First-principles data

Calculations on the Mn_Zr defect in monoclinic ZrO2 (charge +2, spin 1/2, about C1 symmetry, nucleus: O with 1 Mn at 2.00 Å and 3 Zr at 2.21 to 2.64 Å, 2.0 Å from the atom with the most spin) with HSE06 (remark: the ground state is unsure; may be spin-contaminated) yield a net p spin on the atom (in its PAW sphere) of -0.077 electrons.
Calculations on the Sn_Hf-N_O complex in monoclinic HfO2 (charge 0, spin 1/2, on the O site with 3 Hf at a mean 2.08 Å, about C1 symmetry, nucleus: O with 3 Hf at 2.04 to 2.15 Å, 2.75 Å from the atom with the most spin) with HSE06 (remark: this charge is never the stable one) yield a net p spin on the atom (in its PAW sphere) of 0.030 electrons.